First-principles data

crystal	case	functional	remark	quadrupole coupling C_Q of ¹⁷O [MHz]
InGaZnO$_{4}$ in the amorphous state	O atom (bonded to 2 Ga and 1 Zn; 2.67 Å from the defect) at interstitial H (charge -1; as H on metal; nearest metals Ga at 1.8 Å, In at 2.0 Å, Ga at 2.9 Å, In at 2.9 Å and In at 3.0 Å)	HSE06 on r2SCAN geometries	such values missed their lab check; a learned potential made the glass; usually not the lowest form at this charge	4.03